DFT results

BiSbSeTe$_{2}$ (space group C2/m), sheet, 1 layer by HSE06@PBE -> E$_{vac}$ − E$_{CBM}$ 4.14 eV